DFT results

| compound | space group | theory | result |
|---|---|---|---|
| Ba2PtSi3 | Fmmm | r²SCAN | Ba-5d N(E_F) per eV per Ba atom 0.53; Pt-5d N(E_F) per eV per Pt atom 0.36; Si-3p N(E_F) per eV per Si atom 0.52 |
| Ba2Pd6BiSb | C2/m | r2SCAN+rVV10 | Ba-5d N(E_F) per eV per Ba atom 0.27; Pd-4d N(E_F) per eV per Pd atom 0.30; Bi-6s N(E_F) per eV per Bi atom 0.045; Bi-6p N(E_F) per eV per Bi atom 0.60; Sb-5s N(E_F) per eV per Sb atom 0.038; Sb-5p N(E_F) per eV per Sb atom 0.55 |
| La5B2O2N4 | C2/m | r²SCAN | La-5d N(E_F) per eV per La atom 0.39; La-4f N(E_F) per eV per La atom 0.081; B-2p N(E_F) per eV per B atom 0.089; O-2p N(E_F) per eV per O atom 0.034; N-2p N(E_F) per eV per N atom 0.050 |
| Hf6RhGa2 | P-62m | r²SCAN | Hf-5d N(E_F) per eV per Hf atom 1.09; Rh-4d N(E_F) per eV per Rh atom 0.40; Ga-4s N(E_F) per eV per Ga atom 0.017; Ga-4p N(E_F) per eV per Ga atom 0.24 |
| V3Te4 | C2/m | r²SCAN | V-3d N(E_F) per eV per V atom 1.07; Te-5s N(E_F) per eV per Te atom 0.016; Te-5p N(E_F) per eV per Te atom 0.21 |
| Hf2AuC | R-3m | r²SCAN | Hf-5d N(E_F) per eV per Hf atom 0.69; Au-5d N(E_F) per eV per Au atom 0.12; C-2p N(E_F) per eV per C atom 0.075 |
| Ca3PtAu | P2_1/c | r²SCAN | Ca-3d N(E_F) per eV per Ca atom 0.39; Pt-5d N(E_F) per eV per Pt atom 0.099; Au-5d N(E_F) per eV per Au atom 0.031 |
| HfRhPdGa | F-43m | r²SCAN | Hf-5d N(E_F) per eV per Hf atom 0.53; Rh-4d N(E_F) per eV per Rh atom 0.72; Pd-4d N(E_F) per eV per Pd atom 0.35; Ga-4s N(E_F) per eV per Ga atom 0.044; Ga-4p N(E_F) per eV per Ga atom 0.49 |